Calculated properties

Ga3Al5PAs7 (Pm) | PET-OMAD-S (machine-learned potential) | volume: 23 Å³/atom
Al3Ni (Pmmm), (001) plane strained biaxially by +0.8% | DFT (LDA) | volume: 14 Å³/atom
SrMnZnP (P4/nmm) | DFT-r2SCAN | net moment: 0.4 μB/atom
Mn2S3 (R-3c), under an applied pressure of 6 GPa | DFT-PBEsol | lattice constant a: 5.608 Å | lattice constant c: 15.09 Å | density: 4.996 g/cm³ | mean distance to the nearest neighbour: 2.226 Å | shortest distance from S to its first shell of neighbours: 2.226 Å | longest distance from S to its first shell of neighbours: 2.273 Å
double perovskite WCoCa2O6, spin-restricted | DFT-PBEsol | calculated band gap: 0.0 eV
CrW3B4 (Imm2), uniaxial [100] strain of -0.75% | DFT-PBEsol | volume: 10 Å³/atom
CsHg2AlTe4 (I222) | DFT-r2SCAN | mean electron mass: 0.26 m_e
NiTi6As2 (P-62m) | HISS | calculated band gap: 0.0 eV